Simulation summary

With LAK with a full core hole on r²SCAN geometries, we obtain for an O atom (neighbours Zn at 1.87 Å (which has 4 O), Zn at 1.87 Å (3 O), In at 2.05 Å (5 O); 2.54 Å from the defect) at an O vacancy (charge +2; the missing O was bonded to 1 In, 1 Ga and 1 Zn; nearest metals In at 2.1 Å, Zn at 2.2 Å, Ga at 2.4 Å, Zn at 2.9 Å and Zn at 3.0 Å) in amorphous InGaZnO4 (remark: such values missed their lab check; a learned potential made the glass) a chemical shift of the O K absorption edge onset vs. the same atom with the defect absent of -0.13 eV and a centre-of-gravity shift of the O K-edge absorption spectrum with respect to the same atom in the defect-free cell of 0.00 eV.